DFT results

[ωB97M-V/C-PCM//B3LYP-D4] the aqueous cleavage of the Hf-N bond of Hf(OH)3-NH2 (a cluster model of the oxidised surface of a nitride of Hf) by HCl, 3 further explicit waters, etchant at 1 mol/L, its parts already together, a path on which the metal first binds the new group (remark: this method missed its lab check; includes the metal's uptake of water; the metal may hold too few waters): Gibbs energy of the reactant complex relative to the separated reactants (25 °C) = -181.8 kJ/mol, Gibbs energy of the first transition state relative to the separated reactants (Hf-Cl forms, 25 °C) = -146.5 kJ/mol, Gibbs energy of the intermediate relative to the separated reactants (with the bond whole and a new group other than water on the metal, 25 °C) = -186.0 kJ/mol, Gibbs energy of the second transition state relative to the separated reactants (Hf-N breaks and H transfer, 25 °C) = -119.9 kJ/mol, Gibbs energy of the product complex relative to the separated reactants (25 °C) = -184.3 kJ/mol
[LC-ωPBE-D3(BJ)/SMD//B3LYP-D4] HF attack with Si–N bond breaking at the SiF₂-NH site of a SiF₂NH(SiH₂NH) ring cluster representing silicon nitride in aqueous medium, 1 M etchant, 3 more waters treated explicitly, associative channel (remark: this method missed its lab check): Gibbs energy of the reactant complex relative to the separated reactants (25 °C) = 30.1 kJ/mol, Gibbs energy of the first transition state relative to the separated reactants (Si-F forms and H transfer, 25 °C) = 34.6 kJ/mol, Gibbs energy of the first intermediate relative to the separated reactants (adduct, 25 °C) = 18.6 kJ/mol, Gibbs energy of the second intermediate relative to the separated reactants (adduct, 25 °C) = -73.8 kJ/mol, Gibbs energy of the product complex relative to the separated reactants (25 °C) = -134.5 kJ/mol
[ωB97M-V/C-PCM//B3LYP-D4] wet-etch step in which H₃PO₄ in water breaks the Si-O bond of the SiO₂ cluster model Si(OSiH₃)F₂-OSiH₃, 1 M etchant, 2 more waters treated explicitly, associative channel (remark: this method missed its lab check): Gibbs energy of the reactant complex relative to the separated reactants (25 °C) = 33.0 kJ/mol, Gibbs energy of the first intermediate relative to the separated reactants (adduct, 25 °C) = 25.9 kJ/mol, Gibbs energy of the second intermediate relative to the separated reactants (adduct, 25 °C) = 53.2 kJ/mol, Gibbs energy of the third transition state relative to the separated reactants (Si-O breaks, 25 °C) = 65.6 kJ/mol, Gibbs energy of the product complex relative to the separated reactants (25 °C) = 33.6 kJ/mol
[ωB97M-V/SMD//B3LYP-D4] Si–O scission (cluster: Si(OSiH₃)(CH₃)₂-OSiH₃, model for: low-k SiCOH, etchant: aq. F⁻), 1 M etchant, 3 more waters treated explicitly, associative channel (remark: this method missed its lab check): Gibbs energy of the reactant complex relative to the separated reactants (25 °C) = 39.1 kJ/mol, Gibbs energy of the intermediate relative to the separated reactants (adduct, 25 °C) = 64.0 kJ/mol, Gibbs energy of the second transition state relative to the separated reactants (Si-O breaks, 25 °C) = 82.4 kJ/mol, Gibbs energy of the product complex relative to the separated reactants (25 °C) = 57.2 kJ/mol
[r2SCAN-D4/SMD//B3LYP-D4] aqueous SiF₃-OSiH₃ + F⁻ reaction (Si–O cleavage, SiO₂ cluster model), with 1 more explicit water and 1 M etchant, adduct-forming associative path (remark: this method missed its lab check; with so few waters the separated reactants lie too high, so the etchant seems too reactive): Gibbs energy of the reactant complex relative to the separated reactants (25 °C) = 22.5 kJ/mol, Gibbs energy of the first intermediate relative to the separated reactants (adduct, 25 °C) = -52.8 kJ/mol, Gibbs energy of the second transition state relative to the separated reactants (Si-F forms and H transfer, 25 °C) = 7.6 kJ/mol, Gibbs energy of the second intermediate relative to the separated reactants (adduct, 25 °C) = -62.2 kJ/mol, Gibbs energy of the third transition state relative to the separated reactants (H transfer, 25 °C) = -9.4 kJ/mol, Gibbs energy of the third intermediate relative to the separated reactants (adduct, 25 °C) = -37.3 kJ/mol
[r2SCAN-D4/SMD//B3LYP-D4] aqueous Ga(OH)F(H₂O)-NHGa(OH)₂(H₂O) + F⁻ reaction (Ga–N cleavage, GaN cluster model), 3 additional explicit H₂O, etchant at 1 mol L⁻¹, path starting with binding of the new group at the metal center (remark: this method missed its lab check; includes the metal's uptake of water; the metal may hold too few waters; forms with a further bridge, which can be much lower, were left out): Gibbs energy of the reactant complex relative to the separated reactants (25 °C) = -4.4 kJ/mol, Gibbs energy of the first transition state relative to the separated reactants (Ga-F forms, 25 °C) = 7.6 kJ/mol, Gibbs energy of the intermediate relative to the separated reactants (with the bond whole and a new group other than water on the metal, 25 °C) = -16.8 kJ/mol, Gibbs energy of the second transition state relative to the separated reactants (Ga-N breaks, 25 °C) = 34.7 kJ/mol, Gibbs energy of the product complex relative to the separated reactants (25 °C) = -33.8 kJ/mol
[ωB97M-V/C-PCM//B3LYP-D4] aqueous-phase oxidation of SiH₂-Si at its Si-Si bond (edge site, H-passivated Si10 cluster, (100) model) by peracetic acid with HF, 3 additional explicit water molecules, 1 M preassociated etchant, stepwise oxidation (remark: this method missed its lab check): Gibbs energy of the reactant complex relative to the separated reactants (25 °C) = 35.3 kJ/mol, Gibbs energy of the first transition state relative to the separated reactants (Si-O forms, 25 °C) = 129.4 kJ/mol, Gibbs energy of the intermediate relative to the separated reactants (adduct, 25 °C) = 112.8 kJ/mol, Gibbs energy of the second transition state relative to the separated reactants (Si-O forms, Si-Si breaks and O-O breaks, 25 °C) = 133.3 kJ/mol, Gibbs energy of the product complex relative to the separated reactants (25 °C) = -440.1 kJ/mol
[r2SCAN-D4/SMD//B3LYP-D4] the aqueous cleavage of the Si-H bond of Si(SiH3)F2-H (a cluster model of silicon) by OH⁻ with N(CH3)4⁺, 3 further explicit waters, etchant at 1 mol/L, its parts already together, associative path (remark: this method missed its lab check): Gibbs energy of the reactant complex relative to the separated reactants (25 °C) = 25.9 kJ/mol, Gibbs energy of the first intermediate relative to the separated reactants (adduct, 25 °C) = -56.7 kJ/mol, Gibbs energy of the second intermediate relative to the separated reactants (with the bond broken and a new group on the center, 25 °C) = -7.6 kJ/mol, Gibbs energy of the product complex relative to the separated reactants (25 °C) = -145.5 kJ/mol
[ωB97M-V/C-PCM//B3LYP-D4] Si–O bond cleavage by aqueous H₂F₃⁻ at Si(OH)₂-O in the Si(OH)₂O(SiH₂O)₂ ring (a cluster model of strained SiO₂), 1 M etchant, 3 more waters treated explicitly, associative channel (remark: this method missed its lab check): Gibbs energy of the reactant complex relative to the separated reactants (25 °C) = 12.5 kJ/mol, Gibbs energy of the first transition state relative to the separated reactants (Si-F forms and H transfer, 25 °C) = 61.7 kJ/mol, Gibbs energy of the intermediate relative to the separated reactants (adduct, 25 °C) = 32.2 kJ/mol, Gibbs energy of the second transition state relative to the separated reactants (Si-O breaks and H transfer, 25 °C) = 41.7 kJ/mol, Gibbs energy of the product complex relative to the separated reactants (25 °C) = 6.4 kJ/mol
[PBE0-D3(BJ)/SMD//B3LYP-D4] Si-O bond breaking by H₂PO₄⁻(aq) in SiO₂ modeled as a Si(OSiH₃)₂(OH)-OH cluster, 1 M etchant, 3 more waters treated explicitly, associative channel (remark: this method missed its lab check): Gibbs energy of the reactant complex relative to the separated reactants (25 °C) = 3.7 kJ/mol, Gibbs energy of the first transition state relative to the separated reactants (Si-O forms, 25 °C) = 36.1 kJ/mol, Gibbs energy of the first intermediate relative to the separated reactants (adduct, 25 °C) = 32.9 kJ/mol, Gibbs energy of the second transition state relative to the separated reactants (H transfer, 25 °C) = 44.2 kJ/mol, Gibbs energy of the second intermediate relative to the separated reactants (adduct, 25 °C) = 43.8 kJ/mol, Gibbs energy of the third transition state relative to the separated reactants (Si-O breaks, 25 °C) = 46.1 kJ/mol
[LC-ωPBE-D3(BJ)/SMD//B3LYP-D4] oxidative attack of aqueous H₂O₂, together with HCl, on the Ge–Si bond of the SiGe model cluster GeH(SiH₃)₂-SiH₃, microsolvated by 3 additional waters, 1 M etchant with its components preassociated, oxidation in a single step (remark: this method missed its lab check): Gibbs energy of the reactant complex relative to the separated reactants (25 °C) = 28.8 kJ/mol, Gibbs energy of the transition state relative to the separated reactants (Ge-O forms, Si-O forms, Ge-Si breaks, O-O breaks and 2 H transfers, 25 °C) = 159.2 kJ/mol, Gibbs energy of the product complex relative to the separated reactants (25 °C) = -412.3 kJ/mol
[LC-ωPBE-D3(BJ)/SMD//B3LYP-D4] the aqueous cleavage of the Si-N bond of SiF3-N(SiH3)2 (a cluster model of silicon nitride) by OH⁻, no further explicit waters, etchant at 1 mol/L, associative path (remark: this method missed its lab check; with so few waters the separated reactants lie too high, so the etchant seems too reactive): Gibbs energy of the reactant complex relative to the separated reactants (25 °C) = 18.0 kJ/mol, Gibbs energy of the intermediate relative to the separated reactants (adduct, 25 °C) = -134.8 kJ/mol, Gibbs energy of the second transition state relative to the separated reactants (Si-N breaks and H transfer, 25 °C) = -28.1 kJ/mol, Gibbs energy of the product complex relative to the separated reactants (25 °C) = -106.8 kJ/mol